At the GGA-PBEsol level, the (100) surface of Ba6Mg2In in Fmmm (6.1 Å film) shows a theoretical bandgap of 0.00 eV.